Computed values

Hf5Mn4Co [P4/mmm], on the lattice of Hf5Ru4Co; hybrid DFT (HSE06); calculated bandgap energy: 0.00 eV
Ruddlesden–Popper K₂SrTa₂O₇, -3% [110] uniaxial strain; vdW-DF-cx; calculated lowest direct band-gap energy E_dir: 2.572 eV
monoclinic Mn₄P₃ [No. 12], at a pressure of 9 GPa; hybrid DFT (HSE06); net magnetic moment μ: 1.54 Bohr magnetons per atom
cubic Ti₃Sn [No. 221], biaxially strained by +2.4% in the (110) plane; r2SCAN+SOC; DOS within ~0.2 eV of EF: 1.278 states/eV per atom; ⟨vF⟩: 1.792 10⁵ m/s; energy relative to the unstrained structure: 15.66 meV/atom; average of the two in-plane principal stresses (tension taken as positive): 5.642 GPa
rhombohedral Y₃AlO₆ [No. 146], at a pressure of 6 GPa; DFT (r2SCAN); electron effective mass: 0.69 m_0
AcCd2BiO6 [R3]; DFT (r2SCAN); V/N: 15.3 Å³ per atom
rhombohedral ordered Sn₀.₃₇₅Ge₀.₆₂₅ [No. 160]; DFT (r2SCAN); DOS within ~0.2 eV of EF: 0.089 states/eV per atom
trigonal CaRh₂S₆ [No. 162]; hybrid DFT (HSE06); DOS within ~0.2 eV of EF: 0.335 states/eV per atom
orthorhombic PbMgSn₂Se₄ [No. 65]; DFT (r2SCAN); V/N: 26.1 Å³ per atom
monoclinic Ti₅NbC₂ [No. 6]; rMS-RPBEl; DOS within ~0.2 eV of EF: 0.707 states/eV per atom
trigonal Fr₃HBr₂ [No. 164], using the Fr₃HCl₂ cell parameters; hybrid DFT (HSE06); single-crystal elastic constant C33: 19.18 GPa; single-crystal elastic constant C44: 11.37 GPa; Poisson's ratio (Voigt–Reuss–Hill average): 0.319; longitudinal wave velocity of the polycrystalline aggregate: 2.002 km s⁻¹; speed of sound (shear waves, polycrystal): 1.032 km s⁻¹; θD from elastic constants: 98.28 K
monoclinic ordered GaSe₀.₇₅S₀.₂₅ [No. 8], Cm-ordered, unlike-pair fraction 50%; TM; calculated bandgap energy: 1.41 eV
rhombohedral ordered Mg₀.₂₅Cd₀.₂₅Zn₀.₅S [No. 160]; DFT (LDA); electron effective mass: 0.17 m_0
cubic VMnFeGa [No. 216]; DFT-PBEsol (remark: without LO-TO splitting); highest Γ-point phonon frequency: 282 cm-1
orthorhombic W₄ReMo₃Sn₄ [No. 38], biaxially strained by -1.5% in the (100) plane; DFT-PBEsol; V/N: 17.9 Å³ per atom
Li3BrI2 [Imm2]; DFT-PBEsol; lattice parameter a: 4.365 Å; lattice constant b: 13.10 Å; c lattice constant: 6.119 Å; ρ: 3.364 g cm⁻³; mean distance to the closest neighbouring atom: 2.592 Å
rhombohedral Nb₂Os₃Sn₂ [No. 160]; PET-OMat-S (machine-learned potential) (remark: without LO-TO splitting); highest Γ-point phonon frequency: 219 cm-1
triclinic ordered Hg₀.₂Zn₀.₄Cd₀.₄S₀.₂Te₀.₈ [No. 1], P1-ordered, unlike-pair fraction 67%; DFT-PBEsol; V/N: 29.4 Å³ per atom
trigonal TiTa₂Mo₆ [No. 162]; EAM (force field); incompressibility: 223 GPa
Si2SO3 [P1], P1 order with 42% unlike pairs; DFT-PBEsol; V/N: 16.7 Å³ per atom
trigonal AgLi₂LaBi₂ [No. 164]; optB88-vdW; GH: 19.48 GPa; Young's modulus (Voigt–Reuss–Hill average): 51.04 GPa; single-crystal elastic constant C11: 87.15 GPa; single-crystal elastic constant C12: 22.54 GPa; single-crystal elastic constant C13: 26.69 GPa; single-crystal elastic constant C33: 77.65 GPa
tetragonal Cs₂CuH₄ [No. 139]; DFT (LDA) (remark: doubtful: the smearing may have much effect on the result); maximum local spin moment: 0.000 Bohr magnetons
tetragonal Ti₅Zn₂Al [No. 139]; DFT-PBEsol; single-crystal elastic constant C33: 161.4 GPa; single-crystal elastic constant C44: 97.60 GPa; Poisson's ratio (Voigt–Reuss–Hill average): 0.291; longitudinal wave velocity of the polycrystalline aggregate: 6.095 km s⁻¹; speed of sound (shear waves, polycrystal): 3.307 km s⁻¹; θD from elastic constants: 440.8 K
orthorhombic ScSeCl [No. 59]; r2SCAN+D3(BJ); electron effective mass: 2.00 m_0